Calculated properties

r2SCAN with spin-orbit coupling, by independent particles and with the shift to HSE06's gap, where absorption reaches 1 per μm predicts that tetragonal Ba3SiO5 (I4/mcm) (gap: HSE06, wavelength: 589, thickness: 500) (remark: 0.54 eV above the gap) has an absorption onset (α = 1 μm⁻¹) with SOC of 5.52 eV. r2SCAN with spin-orbit coupling, by independent particles and with the shift to HSE06's gap, where absorption reaches 1 per μm gives monoclinic CaTe2O5 (P21/c) (gap: HSE06, wavelength: 589, thickness: 500) (remark: by direct transitions alone, 0.18 eV above the indirect gap) an absorption onset (α = 1 μm⁻¹) with SOC of 4.77 eV. r2SCAN with spin-orbit coupling, by independent particles and with the shift to G0W0's gap, where absorption reaches 1 per μm gives monoclinic BiCaO2Cl (P21/m) (gap: G0W0, wavelength: 589, thickness: 500) (remark: by direct transitions alone, 0.32 eV above the indirect gap) an absorption onset (α = 1 μm⁻¹) with SOC of 5.44 eV. r2SCAN with spin-orbit coupling, by independent particles and with the shift to HSE06's gap, where absorption reaches 1 per μm predicts that triclinic SnZn8Cd7Te12Se4 (P1) (gap: HSE06, wavelength: 589, thickness: 500) (remark: by direct transitions alone, 0.69 eV above the indirect gap) has an absorption onset (α = 1 μm⁻¹) with SOC of 1.60 eV.